Simulation summary

Formula  Space group  observed  Method  Result
Cl7P  P-421m, tetragonal  -  r2SCAN+rVV10 shifted to the HSE06 gap  static refractive index n(0) 1.87; electronic contribution to the dielectric constant 3.49; n(589 nm) 1.94; long-wavelength refractive-index anisotropy 0.140; birefringence Δn at 589 nm 0.167; Abbe coefficient 16
C12H8CdI2N2  C2/c  -  r2SCAN+rVV10 shifted to the HSE06 gap  static refractive index n(0) 1.97; electronic contribution to the dielectric constant 3.90; n(589 nm) 2.07; long-wavelength refractive-index anisotropy 0.432; birefringence Δn at 589 nm 0.517; Abbe coefficient 13
Cu3Li5O6  P1, triclinic  -  r2SCAN shifted to the HSE06 gap  static refractive index n(0) 2.24; electronic contribution to the dielectric constant 5.01; n(589 nm) 2.96; long-wavelength refractive-index anisotropy 1.042; birefringence Δn at 589 nm 2.627; direct absorption onset at α = 1 μm⁻¹ 2.00 eV
C19H12N2O2S  P-1  -  r2SCAN+rVV10 shifted to the HSE06 gap  static refractive index n(0) 2.07; electronic contribution to the dielectric constant 4.27; n(589 nm) 2.38; long-wavelength refractive-index anisotropy 0.812; birefringence Δn at 589 nm 1.357; direct absorption onset at α = 1 μm⁻¹ 2.43 eV
AlSbSe5Sr2  Cmc21, orthorhombic  -  r2SCAN+rVV10 shifted to the HSE06 gap  static refractive index n(0) 2.78; electronic contribution to the dielectric constant 7.73; n(589 nm) 3.22; long-wavelength refractive-index anisotropy 0.151; birefringence Δn at 589 nm 0.267; direct absorption onset at α = 1 μm⁻¹ 2.19 eV
Nd2MoTe4O14  P-1  -  r2SCAN shifted to the HSE06 gap  static refractive index n(0) 2.01; electronic contribution to the dielectric constant 4.06; n(589 nm) 2.07; long-wavelength refractive-index anisotropy 0.092; birefringence Δn at 589 nm 0.101; Abbe coefficient 27
Ni2O14P4Si  C2/c, monoclinic  -  r2SCAN+U shifted to the HSE06 gap  static refractive index n(0) 1.62; electronic contribution to the dielectric constant 2.63; n(589 nm) 1.63; long-wavelength refractive-index anisotropy 0.028; birefringence Δn at 589 nm 0.029; Abbe coefficient 74
Cl6GaNaU  P-31c, trigonal  -  r2SCAN+U shifted to the HSE06 gap  static refractive index n(0) 1.78; electronic contribution to the dielectric constant 3.17; n(589 nm) 1.83; long-wavelength refractive-index anisotropy 0.011; birefringence Δn at 589 nm 0.012; Abbe coefficient 21
AgAsS2  P21/c, monoclinic  AgAsS2 (smithite, C2/c): refractive index = 3.27 (at 589 nm, single value for biaxial crystal); AgAsS2 (trechmannite, R-3): size of the birefringence = 0.05 (at 589 nm)  r2SCAN+rVV10 shifted to the HSE06 gap  static refractive index n(0) 2.67; electronic contribution to the dielectric constant 7.13; n(589 nm) 2.91; long-wavelength refractive-index anisotropy 0.322; birefringence Δn at 589 nm 0.385; direct absorption onset at α = 1 μm⁻¹ 1.60 eV
SrNbF6  R-3m  -  r2SCAN shifted to the HSE06 gap  static refractive index n(0) 1.40; electronic contribution to the dielectric constant 1.95; n(589 nm) 1.43; long-wavelength refractive-index anisotropy 0.008; birefringence Δn at 589 nm 0.014; direct absorption onset at α = 1 μm⁻¹ 2.38 eV
C12H8AgN2O4  P21/c, monoclinic  -  r2SCAN+rVV10 shifted to the HSE06 gap  static refractive index n(0) 1.89; electronic contribution to the dielectric constant 3.56; n(589 nm) 2.11; long-wavelength refractive-index anisotropy 0.319; birefringence Δn at 589 nm 0.619; direct absorption onset at α = 1 μm⁻¹ 2.30 eV
AsCu2FeO6  P1, triclinic  -  r2SCAN+U shifted to the HSE06 gap  static refractive index n(0) 2.33; electronic contribution to the dielectric constant 5.44; n(589 nm) 2.53; long-wavelength refractive-index anisotropy 0.175; birefringence Δn at 589 nm 0.299; Abbe coefficient 5.8
Sc2Br2Cl  C2/m  -  r2SCAN+rVV10 shifted to the HSE06 gap  static refractive index n(0) 2.62; electronic contribution to the dielectric constant 6.89; n(589 nm) 1.76; long-wavelength refractive-index anisotropy 0.104; birefringence Δn at 589 nm 0.383; direct absorption onset at α = 1 μm⁻¹ 1.27 eV
B2Ni3O8Pt  C2/m, monoclinic  -  r2SCAN+U shifted to the HSE06 gap  static refractive index n(0) 2.13; electronic contribution to the dielectric constant 4.55; n(589 nm) 2.22; long-wavelength refractive-index anisotropy 0.122; birefringence Δn at 589 nm 0.147; Abbe coefficient 18
CaLi2NpSe4  P2/m, monoclinic  -  r2SCAN shifted to the HSE06 gap  static refractive index n(0) 2.46; electronic contribution to the dielectric constant 6.04; n(589 nm) 2.75; long-wavelength refractive-index anisotropy 0.172; birefringence Δn at 589 nm 0.220; direct absorption onset at α = 1 μm⁻¹ 2.23 eV
La2O6RhSc  P21/c, monoclinic  -  r2SCAN shifted to the HSE06 gap  static refractive index n(0) 2.21; electronic contribution to the dielectric constant 4.86; n(589 nm) 2.26; long-wavelength refractive-index anisotropy 0.017; birefringence Δn at 589 nm 0.020; Abbe coefficient 29
BaNiPuS4  P-1  -  r2SCAN shifted to the HSE06 gap  static refractive index n(0) 3.48; electronic contribution to the dielectric constant 12.1; n(589 nm) 2.08; long-wavelength refractive-index anisotropy 0.985; birefringence Δn at 589 nm 1.162; direct absorption onset at α = 1 μm⁻¹ 0.79 eV
BiCl6InMg  P-31c, trigonal  -  r2SCAN shifted to the HSE06 gap + spin-orbit coupling  static refractive index n(0) 2.00; electronic contribution to the dielectric constant 4.01; n(589 nm) 2.13; long-wavelength refractive-index anisotropy 0.026; birefringence Δn at 589 nm 0.019; direct absorption onset at α = 1 μm⁻¹ 2.64 eV
Br4MnRb  C2/c, monoclinic  -  r2SCAN+U+rVV10 shifted to the HSE06 gap  static refractive index n(0) 2.54; electronic contribution to the dielectric constant 6.47; n(589 nm) 1.82; long-wavelength refractive-index anisotropy 0.407; birefringence Δn at 589 nm 0.182; direct absorption onset at α = 1 μm⁻¹ 1.04 eV
AuTiS2  P63/mmc  -  r2SCAN shifted to the HSE06 gap  static refractive index n(0) 4.32; electronic contribution to the dielectric constant 18.7; n(589 nm) 2.81; long-wavelength refractive-index anisotropy 0.147; birefringence Δn at 589 nm 1.288; direct absorption onset at α = 1 μm⁻¹ 0.39 eV
BH8LiN2  Cc, monoclinic  -  r2SCAN+rVV10 shifted to the HSE06 gap  static refractive index n(0) 1.56; electronic contribution to the dielectric constant 2.42; n(589 nm) 1.57; long-wavelength refractive-index anisotropy 0.018; birefringence Δn at 589 nm 0.019; Abbe coefficient 57
C16H13IN2S  P-1, triclinic  -  r2SCAN+rVV10 shifted to the HSE06 gap  static refractive index n(0) 1.89; electronic contribution to the dielectric constant 3.58; n(589 nm) 1.96; long-wavelength refractive-index anisotropy 0.423; birefringence Δn at 589 nm 0.494; Abbe coefficient 16
Ag3P11  Cm, monoclinic  -  r2SCAN shifted to the HSE06 gap  static refractive index n(0) 3.19; electronic contribution to the dielectric constant 10.2; n(589 nm) 3.88; long-wavelength refractive-index anisotropy 0.047; birefringence Δn at 589 nm 0.054; direct absorption onset at α = 1 μm⁻¹ 1.99 eV
Nb2O8PaRb  P-3m1, trigonal  -  r2SCAN shifted to the HSE06 gap  static refractive index n(0) 1.77; electronic contribution to the dielectric constant 3.14; n(589 nm) 1.80; long-wavelength refractive-index anisotropy 0.078; birefringence Δn at 589 nm 0.081; Abbe coefficient 35